Calculations on Au$_{7}$Co in Fm-3m, cubic with MACE-MPA-0 (machine-learned potential) (remark: not the ground state) yield a bulk modulus of 136 GPa. With MACE-MPA-0 (machine-learned potential), we obtain for Ga2AlP2Bi in Imm2 a bulk modulus of 64 GPa. Calculations on Sr$_{2}$AgZn in Amm2, orthorhombic with MACE-MPA-0 (machine-learned potential) yield a bulk modulus of 23 GPa. With r2SCAN, we obtain for Sc2YN3 in Immm a bulk modulus of 194 GPa. Calculations on InAl7N5As2P in Pm with MACE-MPA-0 (machine-learned potential) yield a bulk modulus of 124 GPa. Calculations on Sr$_{2}$Cu$_{2}$Zn in Immm, orthorhombic with PBEsol yield a bulk modulus of 34 GPa. With PBEsol, we obtain for MgSc$_{2}$CSb in P4/mmm, tetragonal a bulk modulus of 98 GPa. With PBEsol, we obtain for MgInBr$_{2}$Cl in P4/mmm, tetragonal a bulk modulus of 33 GPa. With PBEsol, we obtain for Li$_{6}$OTe$_{2}$ in P-3m1, trigonal a bulk modulus of 36 GPa. With PBEsol, we obtain for Zn3Hg3SeTe5 in Pmm2 a bulk modulus of 47 GPa. Calculations on Zr$_{2}$Ta$_{3}$Al in Cmmm, orthorhombic with HSE06 yield a bulk modulus of 145 GPa. With PBEsol, we obtain for NaLi$_{2}$Au$_{3}$C$_{6}$ in R32, rhombohedral a bulk modulus of 39 GPa. With PBEsol, we obtain for ScAlGe in P-62m, hexagonal a bulk modulus of 92 GPa. Calculations on BaLaCoSe$_{4}$ in I4mm, tetragonal with HSE06 yield a bulk modulus of 51 GPa. Calculations on CsLiHgSe2 in I-4m2 with PET-OMat-S+D3(BJ) (machine-learned potential) yield a bulk modulus of 24 GPa. Calculations on Ga2SeI4 in I4/mmm with PET-OMAD-S (machine-learned potential) yield a bulk modulus of 18 GPa. Calculations on Sc2ZrGa in P4/mmm with PBEsol yield a bulk modulus of 80 GPa. With PET-OMat-S (machine-learned potential), we obtain for AgCuPbSiTe4 in I-4 a bulk modulus of 37 GPa. With PET-OMat-S (machine-learned potential), we obtain for In$_{2}$Ga$_{2}$Al$_{3}$As$_{7}$ in R3m, rhombohedral a bulk modulus of 58 GPa. Calculations on TiZnAl in P-6m2, hexagonal with HSE06 yield a bulk modulus of 118 GPa. With PBEsol, we obtain for Rb2Cs2HgP2 in R-3m a bulk modulus of 15 GPa. With optB88-vdW, we obtain for NbAuAl$_{2}$ in P4/mmm, tetragonal a bulk modulus of 141 GPa. With MACE-MPA-0 (machine-learned potential), we obtain for Sn$_{7}$STe$_{6}$ in R-3m, rhombohedral a bulk modulus of 40 GPa. With PBEsol, we obtain for Ta$_{8}$Co$_{3}$C in P422, tetragonal a bulk modulus of 249 GPa. Calculations on Ba$_{2}$CrO$_{4}$ in I4/mmm, tetragonal with r2SCAN yield a bulk modulus of 94 GPa. Calculations on Cu6Al2B in Fm-3m with PET-MAD-S 1.6 (machine-learned potential) yield a bulk modulus of 139 GPa. With HSE06, we obtain for MgZrIrCu in F-43m a bulk modulus of 144 GPa. Calculations on RuPdGa$_{2}$ in P4/mmm, tetragonal with PET-MAD-S 1.6 (machine-learned potential) yield a bulk modulus of 185 GPa. With HSE06, we obtain for Ba$_{2}$NiPt$_{2}$ in P-3m1, trigonal a bulk modulus of 27 GPa. Calculations on V$_{3}$Mn$_{6}$AlGa$_{2}$ in Immm, orthorhombic with PBEsol (remark: doubtful) yield a bulk modulus of 213 GPa. Calculations on Sc$_{2}$YGaN$_{4}$ in R3m, rhombohedral with PBEsol yield a bulk modulus of 200 GPa. With MEAM (force field), we obtain for MnFe$_{2}$Co in I4/mmm, tetragonal a bulk modulus of 183 GPa.